Simulation summary

DFT-PBE run on magnesium tin oxide (MgSnO2) in #129 finished: relative energy E_rel (reference: Imma ordering) = -22.65 meV/atom